Calculated properties

According to PBEsol+DMFT at 600 K with a fixed double counting, intermetallic Ti3Mo13 (No. 38) has a share of the density of states projected onto magnetic ions at the poorer gap edge in dynamical mean-field theory (0 if there is no gap or a wide band sets it) of 0.00 %.